| Crystal | Symmetry | Theory | Result |
|---|---|---|---|
| RbBeP | P63/mmc | r2SCAN+rVV10 | E_f -0.52 eV per atom |
| SnLaNaTe3 | Imm2, orthorhombic | r2SCAN+rVV10 | mean atomic volume 33.6 A^3/atom |